Simulation summary

* amorphous HfO2 with 6.7 OH per nm², reaction [C6H6N]* + HfCl4 → Cl* + [C6H6N]HfCl3 at a full inhibitor layer of aniline (bound by aniline + OH* → C6H6N* + H2O; 4.2 per nm²), less one molecule per cell,, 1.19 nm² cell, gas at 10 Pa: transition-state theory on rev-vdW-DF2//r2SCAN+rVV10 (remark: not checked against measurements; from a constrained structure, not a true saddle; one patch of a glass that a learned potential made; the products lie above the transition state; with estimated vibrations) log10 of the net rate per site in s⁻¹, ignoring competing reactions (150 °C) -3.2, log10 of the net rate per site in s⁻¹, ignoring competing reactions (250 °C) -2.9, log10 of the net rate per site in s⁻¹, ignoring competing reactions (350 °C) -2.7
* amorphous SiO<sub>2</sub> with 4.1 OH/nm², reaction Al(iBu)3 → AlC8H18* + C4H9* (Al(iBu)3 = triisobutylaluminium), 1.45 nm² cell, gas at 10 Pa: transition-state theory on rev-vdW-DF2//r2SCAN+rVV10 (remark: this method missed its lab check on sticking probabilities; one patch of a glass that a learned potential made; the product can fall back, so it assumes a further step that takes 1 s; the slab has a lower form; with estimated vibrations) log10 of the net rate per site in s⁻¹, ignoring competing reactions (150 °C) -2.6, log10 of the net rate per site in s⁻¹, ignoring competing reactions (250 °C) -2.8, log10 of the net rate per site in s⁻¹, ignoring competing reactions (350 °C) -3.0, log10 of the net rate per site in s⁻¹, ignoring competing reactions (450 °C) -3.9
* a-InGaZnO<sub>4</sub>, metal with a share of the trapped electrons at an O vacancy holding one H (charge -1; with two electrons trapped on metals): r²SCAN (remark: such values missed their lab check, which had only other elements; a learned potential made the glass; some sites may ionize in a larger cell; some sites aren't minima in HSE06; some sites include a lasting rearrangement of the glass; most sites are probably less stable than at charge +1) size of the quadrupole coupling C_Q of ¹¹⁵In (mean over the 5 sites where it's bonded to 5 O) 243 MHz
* a single Ru adatom on Mo(110) with Pt in a quarter of its top layer: GGA-PBEsol (remark: the same calculation in r2SCAN+rVV10 missed its lab check on metal adatoms; the added element's arrangement is assumed) adsorption energy from the free atom (negative if bound) -7.102 eV
* C<sub>2</sub>H<sub>5</sub>* + O* → C<sub>2</sub>H<sub>4</sub>* + OH* step on the (0001) surface of Ru: rev-vdW-DF2 C-H distance in the transition state (breaking bond) 1.42 Å, H-O distance in the transition state (forming bond) 1.35 Å, magnitude of the transition state's imaginary frequency (rigid slab) 1477 cm-1, net Bader charge on the adsorbate in the transition state -0.92 e, zero-point correction to the forward barrier -0.15 eV
* thermal ALD of RhAl on Al/Rh-terminated RhAl(110) from RhCl3, then Al(CH3CH(CH2)CH3)3, doses: 10 Pa for 2 s then 100 Pa for 10 s, with 5 s purges: a mean-field microkinetic model on r2SCAN+rVV10//rev-vdW-DF2 (worse than guessing on published processes) (remark: this model missed its lab check; growth from the precursor alone may be false; saturation is unsure, as dense layers rebuild the surface; self-limited growth, with solid C favoured; the cycles swing, perhaps falsely, and their mean is taken) net Al growth per cycle (200 °C) 0.61 atoms/nm², net Rh growth per cycle (200 °C) 0.61 atoms/nm²
* SiH3(NEt2) adsorbed on Si(100)-(2×1), with one H on each dimer atom, coverage 0.85 per nm², intact: RPBE-D3//r2SCAN+rVV10 (remark: not checked against measurements) adsorption energy (negative if bound) -0.39 eV
* gaseous YBr, name: yttrium monobromide: binary-encounter-Bethe (BEB) theory on Hartree-Fock orbitals with an ωB97M-V threshold (remark: not checked against measurements; Hartree-Fock's electronic state may differ from DFT's) total electron-impact ionization cross section at 50 eV 10.3 Å², total electron-impact ionization cross section at 70 eV 9.89 Å², total electron-impact ionization cross section at 100 eV 8.95 Å², total electron-impact ionization cross section at 200 eV 6.48 Å², total electron-impact ionization cross section at 500 eV 3.58 Å², total electron-impact ionization cross section at 1000 eV 2.12 Å²